Computed values

According to PBEsol, rhombohedral Ga2YLaO6 [R32, No. 155] (+2% [0001] uniaxial strain) has a mean transverse strain of -0.432 %.

At the PBE level, rhombohedral FeTiO3 [R3c, No. 161] (+1.6% [0001] uniaxial strain) shows a mean transverse strain of -0.526 %.

According to PBE, WMoAl10 [P312] (-0.5% uniaxial strain along [11-20]) has a mean transverse strain of 0.092 %.

At the PBE level, Ta4NbC5 [R-3m] (-1% uniaxial strain along [0001]) shows a mean transverse strain of 0.275 %.

At the PBEsol level, hexagonal FeCrB4 [P-6m2, No. 187] (+2% [1-100] uniaxial strain) shows a mean transverse strain of -0.560 %.

According to PBE, tetragonal AuLi2KO2 [I4mm, No. 107] (+1% [110] uniaxial strain) has a mean transverse strain of -0.125 %.

At the PBE level, rhombohedral PdCo3Si4 [R3, No. 146] (+0.5% [0001] uniaxial strain) shows a mean transverse strain of -0.156 %.

According to PBE, tetragonal perovskite TiPbO3 (+1.2% [001] uniaxial strain) has a mean transverse strain of -0.217 %.

At the PBE+D3(BJ) level, hexagonal ordered GaTe0.5Se0.5 [P-6m2, No. 187] (-3% [1-100] uniaxial strain) shows a mean transverse strain of 0.744 %.

According to PBEsol, trigonal SnMnNP [P3m1, No. 156] (+1% [1-100] uniaxial strain) has a mean transverse strain of -0.225 %.

According to PBE+D3(BJ), PbSnO2 [P4mm] (-2% uniaxial strain along [001]) has a mean transverse strain of 0.250 %.

At the PBEsol level, GaN (+2% [1-100] uniaxial strain) shows a mean transverse strain of -0.474 %.